DFT results

BGd$_{2}$Si$_{2}$ in Cmcm, no. 63 by DFT-r2SCAN (remark: the magnetic order is undecided) -> largest atomic moment 7.50 μB, magnetisation 0.00 T, size of the spin polarisation at Fermi level 0.0 %, lead of parallel spins over the best other order -13 meV per magnetic atom
Ca$_{2}$La$_{2}$Ni$_{2}$O$_{7}$ in C2/m, no. 12 by r2SCAN+U -> largest atomic moment 1.52 μB, magnetisation 0.00 T, lead of parallel spins over the best other order -119 meV per magnetic atom
Lu$_{2}$Ni$_{7}$ in R$\bar{3}$m, no. 166 by DFT-PBE -> largest atomic moment 0.35 μB, magnetisation 0.13 T, size of the spin polarisation at Fermi level 26 %, lead of parallel spins over the best other order 5 meV per magnetic atom
LaFeNiGe2 in I-4m2 by DFT-r2SCAN -> largest atomic moment 2.68 μB, magnetisation 0.00 T, size of the spin polarisation at Fermi level 0.0 %, lead of parallel spins over the best other order -30 meV per magnetic atom
Co$_{2}$NbSn in I4/mmm, no. 139 by DFT-r2SCAN -> largest atomic moment 1.13 μB, magnetisation 0.40 T [lab value: Co2NbSn (Fm-3m): saturation moment per atom = 0.172 μB]
F$_{6}$MnV in R$\bar{3}$, no. 148 by DFT-r2SCAN -> largest atomic moment 4.03 μB, magnetisation 0.68 T, lead of parallel spins over the best other order 11 meV per magnetic atom
C$_{2}$FeN$_{2}$ in P$\bar{3}$1m, no. 162 by r2SCAN+rVV10 -> largest atomic moment 3.38 μB, magnetisation 0.00 T, lead of parallel spins over the best other order -4 meV per magnetic atom
3R-tantalum disulfide in R3m, no. 160 by r2SCAN+rVV10 -> largest atomic moment 0.31 μB, size of the spin polarisation at Fermi level 55 %
CaCr$_{3}$Cs$_{4}$I$_{12}$ in Im$\bar{3}$, no. 204 by DFT-r2SCAN -> largest atomic moment 3.75 μB, magnetisation 0.17 T, lead of parallel spins over the best other order 85 meV per magnetic atom
FeMgS$_{4}$Sc in Imma, no. 74 by DFT-r2SCAN -> largest atomic moment 3.63 μB, magnetisation 0.00 T, lead of parallel spins over the best other order -73 meV per magnetic atom
Na2FeSe2 in Ibam by r2SCAN+rVV10 -> largest atomic moment 3.32 μB, magnetisation 0.00 T, lead of parallel spins over the best other order -12 meV per magnetic atom
CoThN in P4/nmm by DFT-r2SCAN -> largest atomic moment 1.82 μB, magnetisation 0.00 T, size of the spin polarisation at Fermi level 0.0 %, lead of parallel spins over the best other order -5 meV per magnetic atom